Compound, Symmetry, Case, Theory, Remark, Overall reaction energy per atom removed [eV]
FeF3(s), R-3c, etch reaction FeF3(s) + 2 Hacac(g) → FeF(acac)2(g) + 2 HF(g), rev-vdW-DF2//r²SCAN+rVV10, only r2SCAN+rVV10 has a lab check's verdict, 1.28
(01-12) face of α-AlF3 after addition of one AlF3 formula unit, -, "reaction Al* + 3 F* + 2 Htfac(g) → AlF(tfac)2(g) + 2 HF(g) (tfac = trifluoroacetylacetonate) at the added Al atom (originally bonded to 5 F), surface area of 1.92 nm² per cell", HSE06-D3(BJ)//r²SCAN+rVV10, r2SCAN+rVV10 missed its lab check on which materials etch, 2.13
five-coordinate site of ScF3(100), -, "reaction Sc* + 3 F* + THF(g) → Sc vacancy + ScF3(THF)(g) at a top Sc atom (originally bonded to 5 F), surface area of 1.62 nm² per cell", r²SCAN+rVV10, not checked against measurements; includes a rearrangement of the surface; the vacancy's form may be peculiar to r2SCAN+rVV10, 3.88
β-ZrF4(-111) surface, -, "reaction Zr* + 4 F* + 3 Zn(C2H5)2(g) → Zr vacancy + ZrF(C2H5)3(g) + 3 ZnF(C2H5)(g) at a top Zr atom (originally bonded to 6 F), surface area of 1.80 nm² per cell", RPBE//r²SCAN+rVV10, r2SCAN+rVV10 missed its lab check on which materials etch, 4.35
"fluorinated monoclinic HfO2(-111), with 18.3 F per nm²", -, "reaction Hf* + 4 F* + 4 Hhfac(g) → Hf vacancy + Hf(hfac)4(g) + 4 HF(g) at a top Hf atom (originally bonded to 6 F; already out on the surface, 6.3 Å from its lattice site), in a rebuilt form of the surface, 1.31 nm² cell", HSE06-D3(BJ)//r²SCAN+rVV10, "r2SCAN+rVV10 missed its lab check on which materials etch; the surface has many rebuilt forms, and lower ones may exist; the surface is metastable, as it has a lower form", 1.94
pristine NiO(100) surface, -, "reaction Ni* + 2 HCl(g) + 2 NH3(g) → Ni vacancy holding 2 H + NiCl2(NH3)2(g) at a top Ni atom (originally bonded to 5 O), surface area of 1.38 nm² per cell", rev-vdW-DF2//r²SCAN+rVV10, not checked against measurements; another spin state is close in energy, -2.42
MnCl2(10-14), -, "reaction Mn* + 2 Cl* + CH3CN(g) → Mn vacancy + MnCl2(CH3CN)(g) at a top Mn atom (originally bonded to 5 Cl), 1.58 nm² cell", RPBE//r²SCAN+rVV10, not checked against measurements, 0.46
(110) CuCl, -, "reaction Cu* + Cl* + HCOOH(g) → Cu vacancy + Cu(HCOO)(g) + HCl(g) at a top Cu atom (originally bonded to 3 Cl), surface area of 1.60 nm² per cell", ωB97M-V//r²SCAN+rVV10, "r2SCAN+rVV10 missed its lab check on which materials etch; the whole slab distorted, so it may not be the real surface", 3.40
bulk PdCl2, Pnnm, etch reaction PdCl2(s) + 2 THF(g) → PdCl2(THF)2(g), HSE06-D3(BJ)//r²SCAN+rVV10, only r2SCAN+rVV10 has a lab check's verdict, 0.65
ZnF2(110), -, "reaction Zn* + 2 F* + iPrOH(g) → Zn vacancy + ZnF(OiPr)(g) + HF(g) at a top Zn atom (originally bonded to 5 F), 1.65 nm² cell", HSE06-D3(BJ)//r²SCAN+rVV10, r2SCAN+rVV10 missed its lab check on which materials etch, 3.87
"fluorinated anatase TiO2(101), with 10.3 F per nm²", -, "reaction Ti* + 4 F* + HI(g) → Ti vacancy + TiF3I(g) + HF(g) at a top Ti atom (originally bonded to 4 O and 2 F), 1.16 nm² cell", RPBE//r²SCAN+rVV10, r2SCAN+rVV10 missed its lab check on which materials etch, 1.52
(100) surface of δ-ZnCl2, -, "reaction Zn* + 2 Cl* + 2 Htfac(g) → Zn vacancy + Zn(tfac)2(g) + 2 HCl(g) (tfac = trifluoroacetylacetonate) at a top Zn atom (originally bonded to 4 Cl), surface area of 1.82 nm² per cell", HSE06-D3(BJ)//r²SCAN+rVV10, r2SCAN+rVV10 missed its lab check on which materials etch, 2.91
(10-10) LaCl3, -, "reaction La* + 3 Cl* + 3 CH3COOH(g) → La vacancy + La(CH3COO)3(g) + 3 HCl(g) at a top La atom (originally bonded to 8 Cl), surface area of 1.96 nm² per cell", HSE06-D3(BJ)//r²SCAN+rVV10, r2SCAN+rVV10 missed its lab check on which materials etch, 4.79
GaF3(s), R-3c, etch reaction GaF3(s) + 3 HBr(g) → GaBr3(g) + 3 HF(g), r²SCAN+rVV10, -, 1.36
(01-12) InF3, -, "reaction In* + 3 F* + 2 PEt3(g) → In vacancy + InF3(PEt3)2(g) at a top In atom (originally bonded to 6 F), surface area of 1.17 nm² per cell", r²SCAN+rVV10, not checked against measurements, 1.92
bare (0001) surface of hexagonal La2O3, -, "reaction La* + 3 HCl(g) + 2 NH3(g) → La vacancy holding 3 H + LaCl3(NH3)2(g) at a top La atom (originally bonded to 6 O), surface area of 1.20 nm² per cell", RPBE//r²SCAN+rVV10, not checked against measurements, -3.44